Calculated properties

Crystal	Space group	Functional	Remark	Result
PtK2P2	Cmcm	HSE06	-	theoretical band gap 1.18 eV
MgB2C2	Pnnm	r²SCAN, on the structure from HSE06, of the electrons alone, at long wavelengths	-	refractive index in r2SCAN 2.775; birefringence in r2SCAN 0.642
NbMnCl6	R-3	r²SCAN+U+rVV10	the magnetic order is undecided	largest atomic moment 4.45 μB; magnetisation 0.00 T
Ni2TiScC4	P4mm	r2SCAN	-	volume 9.7 Å³ per atom
P2NCl7	C2/c	r²SCAN+D4	-	theoretical band gap 2.73 eV
uranyl metaborate (UB2O6)	C2/c	r²SCAN+rVV10	-	energy above competing phases -12 meV/atom
VFeRbO4	I-4	r²SCAN+rVV10	-	density 3.46 g/cm³; cohesive energy 5.35 eV/atom
CuTeCl	P4_122	r²SCAN+rVV10	-	formation energy -0.43 eV per atom